{"compound": "BaLiP", "space_group": "P6̄2m", "system": "+1.6% equibiaxial strain in (0001)", "method": "HSE", "theoretical band gap [eV]": 1.4}
{"compound": "AlB₅N₆", "space_group": "R32", "system": "+1% equibiaxial strain in (0001)", "method": "MACE-MPA-0+D3(BJ) (machine-learned potential)", "average volume per atom [Å3/atom]": 9}
{"compound": "GaSbP2", "space_group": "P-4m2", "system": "at 1.5 GPa", "method": "MACE-MPA-0 (machine-learned potential)", "average volume per atom [Å3/atom]": 24}
{"compound": "W₂GeSi₃", "space_group": "Cmmm", "method": "r²SCAN", "E_f [eV/atom]": -0.2}